Computed values

At the harmonic transition-state theory on rev-vdW-DF2 level, the reaction Si2H6* → 2 SiH3* on Si-terminated PtSi(011) (axes b < a < c) precovered with 17.7 Pt per nm² (slab cell with a surface area of 1.58 nm²) (remark: this method missed its lab check on clean surfaces' barriers; a bond is so stretched that an adsorbate may be little more than its pieces; only an estimate, as no saddle converged; may be too fast, as any rise to the separated fragments isn't counted; a reactant or product has no intact minimum) shows a log10 of the backward rate constant in s⁻¹ (300 °C, per site at unit coverages) of -15.4.